crystal, symmetry, case, method, result, observed
W2TaSi2C5, P3m1, -, MN12-L, density of states within about 0.2 eV of the Fermi energy 0.272 states/eV per atom, -
hexagonal Ru6Ge2Si, "P-6, #174", at the lattice parameters of Pd6Ge2Si, LDA, density of states within about 0.2 eV of the Fermi energy 1.502 states/eV per atom, -
L12 TaCo3, -, under biaxial strain of +2.4% in the (111) plane, PBEsol, density of states within about 0.2 eV of the Fermi energy 1.056 states/eV per atom; average electron speed at the Fermi level 2.403 10⁵ m/s; total energy per atom referenced to zero strain 23.04 meV atom⁻¹; ⟨σ∥⟩ (tension positive) 12.53 GPa, -
SrZrCu2, P4/mmm, -, LDA, density of states within about 0.2 eV of the Fermi energy 0.933 states/eV per atom; average electron speed at the Fermi level 3.001 10⁵ m/s, -
NiCu2Al, F-43m, on the lattice of PtCu2Al, vdW-DF-C09, density of states within about 0.2 eV of the Fermi energy 0.433 states/eV per atom; average electron speed at the Fermi level 7.756 10⁵ m/s; maximum site-projected spin moment 0.000 μB, -
Pt2Mo-type MoNi2, "Immm, #71", -, r2SCAN-L, density of states within about 0.2 eV of the Fermi energy 0.728 states/eV per atom; average electron speed at the Fermi level 3.785 10⁵ m/s, -
trigonal NiCu3In2, "P-3m1, #164", -, LDA, density of states within about 0.2 eV of the Fermi energy 0.299 states/eV per atom, -
orthorhombic WV3C4, "Amm2, #38", at the lattice parameters of WSi3C4, HSE06, density of states within about 0.2 eV of the Fermi energy 0.480 states/eV per atom, -
LaCoAl5, P4/mmm, at 6 GPa, r2SCAN, density of states within about 0.2 eV of the Fermi energy 0.246 states/eV per atom, -
NiSi2P3, Imm2, -, HSE06, density of states within about 0.2 eV of the Fermi energy 0.114 states/eV per atom, -
tetragonal Zn2SnPbSb4, "I-4, #82", under 3 GPa, optB86b-vdW, density of states within about 0.2 eV of the Fermi energy 0.080 states/eV per atom, -
trigonal Ge3S4Te2, "P3m1, #156", at the lattice parameters of Sn3S4Te2, vdW-DF3-opt2, density of states within about 0.2 eV of the Fermi energy 0.511 states/eV per atom, -
tetragonal HfZn, "P4/mmm, #123", at the lattice parameters of TiZn, r2SCAN+SOC, density of states within about 0.2 eV of the Fermi energy 0.623 states/eV per atom; average electron speed at the Fermi level 5.196 10⁵ m/s; orientationally averaged unscreened plasma frequency 5.967 eV; unscreened plasma energy in the basal plane 6.387 eV; ωp ∥ c 5.025 eV; mean ρ0 × λ over crystal directions 8.501 10⁻¹⁶ Ω m², -
fcc Pd, -, "uniaxial [110] strain of +3.6%, laterally clamped", AM05, density of states within about 0.2 eV of the Fermi energy 2.244 states/eV per atom; average electron speed at the Fermi level 2.899 10⁵ m/s; orientationally averaged unscreened plasma frequency 7.293 eV; mean ρ0 × λ over crystal directions 4.190 10⁻¹⁶ Ω m²; total energy per atom referenced to zero strain 14.89 meV atom⁻¹; applied uniaxial stress (σ > 0 for tension) 8.531 GPa, "unstrained Pd (Fm-3m): plasma energy = 5.67 eV (from infrared Drude fit, optical)"
tetragonal SrAgLiSi2, "I-4m2, #119", -, PBEsol, density of states within about 0.2 eV of the Fermi energy 0.336 states/eV per atom; shear modulus (VRH average) 43.34 GPa; VRH-averaged elastic modulus E 105.5 GPa; single-crystal elastic constant C11 113.1 GPa; single-crystal elastic constant C12 26.17 GPa; single-crystal elastic constant C13 42.40 GPa, -
rhombohedral Ir2CuAl4, "R-3m, #166", -, vdW-DF-C09, density of states within about 0.2 eV of the Fermi energy 0.260 states/eV per atom, -